Pb3Mg2Nb4O18 (space group P21)
functional: r2SCAN
density: 6.64 g/cm³
energy above competing phases: 38 meV/atom
cohesive energy: 5.54 eV/atom

tetragonal Li<sub>2</sub>SrGeTe<sub>4</sub> (space group I-42m)
functional: r2SCAN+rVV10
density: 4.72 g/cm³
energy above competing phases: 6 meV/atom
cohesive energy: 3.37 eV/atom

cubic Yb<sub>3</sub>InO (space group Pm-3m)
functional: revTPSS
density: 10.13 g/cm³
states at Fermi level: 2.48 per eV per atom

trigonal Hf<sub>2</sub>NiGe<sub>2</sub>PS (space group P-3m1)
functional: r2SCAN
density: 7.87 g/cm³
energy above competing phases: 212 meV/atom
cohesive energy: 5.30 eV/atom
states at Fermi level: 0.58 per eV per atom

orthorhombic Be<sub>3</sub>SiPS<sub>2</sub>Cl<sub>3</sub> (space group I2<sub>1</sub>2<sub>1</sub>2<sub>1</sub>)
functional: r2SCAN+rVV10
density: 2.32 g/cm³
cohesive energy: 4.20 eV/atom

hexagonal NaNbO<sub>2</sub> (space group P6<sub>3</sub>/mmc)
functional: r2SCAN
density: 5.64 g/cm³
energy above competing phases: -88 meV/atom
cohesive energy: 5.76 eV/atom

monoclinic Ge<sub>3</sub>AsTe<sub>6</sub> (space group P2<sub>1</sub>/m)
functional: r2SCAN+D4
density: 6.02 g/cm³
energy above competing phases: 85 meV/atom
states at Fermi level: 0.30 per eV per atom

monoclinic Na<sub>2</sub>(NO<sub>2</sub>)(NO<sub>3</sub>) (space group C2)
functional: r2SCAN
density: 2.28 g/cm³
energy above competing phases: 39 meV/atom
cohesive energy: 3.83 eV/atom